Relaxed structures from a DFT study of the gas-phase protolysis VCl4 + H2O2 → V(OOH)Cl3 + HCl

They can include metastable forms and fragments. Learned potentials proposed many of the starting structures.

A free molecule (3 Cl, 1 H, 2 O and 1 V atoms, doublet), relaxed in ωB97X-D3(BJ):
7
pbc="F F F"
V 0.311 0.265 -0.369
Cl -0.716 0.793 -2.166
Cl 1.236 -1.672 -0.555
Cl 1.896 1.679 -0.072
O -0.415 0.584 1.25
O -1.288 -0.418 0.72
H -1.024 -1.231 1.192

The reactants' complex (4 Cl, 2 H, 2 O and 1 V atoms, doublet), relaxed in ωB97X-D3(BJ):
9
pbc="F F F"
V -0.324 -0.202 0.98
Cl -1.027 -2.102 0.355
Cl -1.25 1.536 0.055
Cl -1.328 -0.072 2.869
Cl 1.684 0.138 1.701
O 0.219 0.007 -2.181
H -0.463 0.652 -1.898
O 0.861 -0.277 -0.949
H 1.629 0.319 -0.932
